Computed values

Calculations on Cd substituting for Ir in NaBaIrH6 [F-43m] (1 in 4) with BLYP yield a M_tot per cell of 1 μB and a maximum atom-resolved spin moment of 0.133 μB.